Computed values

crystal, space group, system, theory, remark, result, experiment
B2Ni3, "Immm, No. 71", +2% uniaxial strain along [001], r2SCAN+rVV10, -, DOS within ~0.2 eV of E_F 0.340 states/eV per atom, -
Mo2RhCo, P4/mmm, -, r2SCAN+rVV10, -, DOS within ~0.2 eV of E_F 0.600 states/eV per atom; mean magnitude of the group velocity on the Fermi surface 5.628 10⁵ m/s, -
CoCu3Pt2, "Pmmm, No. 47", +1.5% biaxial strain in the (001) plane, HSE06 hybrid DFT, -, DOS within ~0.2 eV of E_F 0.272 states/eV per atom; spin polarization ratio near the Fermi energy -13.82 %; maximum local spin moment 2.421 Bohr magnetons, -
GePtSr2, "R3m, No. 160", -, r2SCAN meta-GGA, -, DOS within ~0.2 eV of E_F 0.647 states/eV per atom; isotropic shear modulus μ (Hill approximation) 10.24 GPa; polycrystalline Young's modulus (Hill) 26.99 GPa; C11 72.21 GPa; C12 27.52 GPa; C13 6.68 GPa, -
triniobium aluminide, "P4/mmm, No. 123", +3% shear strain between [110] and [001], r2SCAN-L, -, DOS within ~0.2 eV of E_F 0.665 states/eV per atom, -
AgCdY2, "P4/mmm, No. 123", +1.2% biaxial strain in the (001) plane, mBEEF, -, DOS within ~0.2 eV of E_F 0.659 states/eV per atom; mean magnitude of the group velocity on the Fermi surface 4.316 10⁵ m/s; average in-plane stress (tensile positive) 1.303 GPa, -
LuIn4, P21/m, -, TM, -, DOS within ~0.2 eV of E_F 0.458 states/eV per atom, -
TiCu2Al4, R-3m, -, TM, -, DOS within ~0.2 eV of E_F 0.329 states/eV per atom, -
CdMgSi2Sr, "P42/mmc, No. 131", -, HSE06 hybrid DFT, -, DOS within ~0.2 eV of E_F 0.204 states/eV per atom, -
ruthenium monoboride, "P-6m2, No. 187", at 6 GPa, r2SCAN meta-GGA, -, DOS within ~0.2 eV of E_F 0.253 states/eV per atom; mean magnitude of the group velocity on the Fermi surface 7.171 10⁵ m/s, -
HfMn4Zr, "F-43m, No. 216", spins parallel, DFT-LDA, -, DOS within ~0.2 eV of E_F 1.238 states/eV per atom; spin polarization ratio near the Fermi energy 22.88 %; maximum local spin moment 0.564 Bohr magnetons, -
Ga3SnSr2Zn4, "P-4m2, No. 115", +2.4% biaxial strain in the (110) plane, optB86b-vdW, -, DOS within ~0.2 eV of E_F 0.358 states/eV per atom, -
indium(II) selenide, "I4/mmm, No. 139", -3% biaxial strain in the (110) plane, r2SCAN+D3(BJ), -, DOS within ~0.2 eV of E_F 0.042 states/eV per atom, -
AgAu3In2Sn3, "P3m1, No. 156", on the lattice of In2CuAu3Sn3, vdW-DF-C09, doubtful, DOS within ~0.2 eV of E_F 0.290 states/eV per atom, -
Ag3Pt, "Pm-3m, No. 221", +3.6% shear strain between [001] and [110], r2SCAN-L, -, DOS within ~0.2 eV of E_F 0.252 states/eV per atom; mean magnitude of the group velocity on the Fermi surface 9.526 10⁵ m/s; strain-induced change in total energy 3.272 meV/atom; shear stress component 1.850 GPa, -
Nb2Si2CGe3, Cmm2, -, r2SCAN meta-GGA, -, DOS within ~0.2 eV of E_F 0.544 states/eV per atom, -
GeIn2P4Sn, "Fmm2, No. 42", -, WC, -, DOS within ~0.2 eV of E_F 0.124 states/eV per atom, -
BaCdGa2Pt, "I-4m2, No. 119", on the lattice of BaPtZnGa2, BLYP, -, DOS within ~0.2 eV of E_F 0.634 states/eV per atom, -
AlO3Ti, "R-3, No. 148", +1.5% biaxial strain in the (0001) plane, mBEEF, -, DOS within ~0.2 eV of E_F 0.409 states/eV per atom; spin polarization ratio near the Fermi energy 100 %; maximum local spin moment 0.922 Bohr magnetons, -
CaCuO2, P21/m, -, r2SCAN+D3(BJ), -, DOS within ~0.2 eV of E_F 0.229 states/eV per atom, -
LiRu3Y2, "R-3m, No. 166", -, r2SCAN meta-GGA, -, DOS within ~0.2 eV of E_F 1.016 states/eV per atom, -
NbRh5V4, "P4/mmm, No. 123", "+2.4% uniaxial strain along [100], other dimensions held", optPBE-vdW, -, DOS within ~0.2 eV of E_F 1.144 states/eV per atom, -
Mn5Ni, P4/mmm, -, r2SCAN meta-GGA, doubtful, DOS within ~0.2 eV of E_F 0.940 states/eV per atom; spin polarization ratio near the Fermi energy -4.50 %; maximum local spin moment 2.537 Bohr magnetons, -
trimanganese silicide, "Fm-3m, No. 225", +1% biaxial strain in the (001) plane, DFT-LDA, -, DOS within ~0.2 eV of E_F 1.222 states/eV per atom; mean magnitude of the group velocity on the Fermi surface 1.720 10⁵ m/s; spin polarization ratio near the Fermi energy 45.94 %; maximum local spin moment 1.622 Bohr magnetons; magnetocrystalline anisotropy energy (positive for an easy axis) -0.003 meV/atom; magnetocrystalline anisotropy constant K (K > 0 for an easy axis) -0.042 MJ/m³, "unstrained Mn3Si (DO3, Fm-3m): ordered moment 0.19 μB (for Mn, A,C site)"
Al2Co3Mn2Ni, "P-4m2, No. 115", -, PBEsol+SOC, -, DOS within ~0.2 eV of E_F 0.452 states/eV per atom; maximum local spin moment 2.851 Bohr magnetons; largest single-atom μ_orb (magnitude) 0.032 Bohr magnetons, -
FeNb2Se6, "C2/m, No. 12", -, r2SCAN+rVV10, -, DOS within ~0.2 eV of E_F 0.206 states/eV per atom; spin polarization ratio near the Fermi energy -7.68 %; maximum local spin moment 2.644 Bohr magnetons, -
Ag2AuMg3, "P4/mmm, No. 123", -, HSE06 hybrid DFT, -, DOS within ~0.2 eV of E_F 0.224 states/eV per atom, -
Nb2NiBi, P21/m, -, r2SCAN meta-GGA, -, DOS within ~0.2 eV of E_F 0.806 states/eV per atom, -
GeOTi3, "Pm-3m, No. 221", on the lattice of Ti3PbO, DFT-LDA, -, DOS within ~0.2 eV of E_F 1.716 states/eV per atom; spin polarization ratio near the Fermi energy 6.96 %; maximum local spin moment 0.214 Bohr magnetons, -
PtNiCu3Al5, P4mm, -, r2SCAN-L, -, DOS within ~0.2 eV of E_F 0.230 states/eV per atom, -
AlNbPd2, "P63/mmc, No. 194", -, HSE06 hybrid DFT, -, DOS within ~0.2 eV of E_F 0.442 states/eV per atom, -
Ge2RuZr2, "P4/mbm, No. 127", +1% uniaxial strain along [110], r2SCAN meta-GGA, -, DOS within ~0.2 eV of E_F 0.318 states/eV per atom; strain-induced change in total energy 1.401 meV/atom; applied uniaxial stress (σ > 0 for tension) 2.549 GPa, -